| crystal | theory | remark | activation barrier from the adsorbed reactant [eV] |
|---|---|---|---|
| bond scission in SiHCH3* giving CH3* and SiH* on C49-TiSi2(021) terminated by Si atoms (lattice constants a < c < b) | r2SCAN+rVV10//rev-vdW-DF2 | the same calculation in rev-vdW-DF2 missed its lab check | 1.26 |
| the reaction CH3C(O)CHC(O)CHO* → CH3C(O)CHC(O)CO* + H* on Cu(111) | RPBE//rev-vdW-DF2 | - | 0.61 |
| the reaction CH3CH2C* → CH3CHC* + H* on Mo/Si-terminated tetragonal MoSi2(110) | rev-vdW-DF2 | this method missed its lab check | 0.55 |
| reaction CH* → C* + H* on Ni/Si-terminated NiSi(010) (axes b < a < c) | optB88-vdW//rev-vdW-DF2 | the same calculation in rev-vdW-DF2 missed its lab check | 1.04 |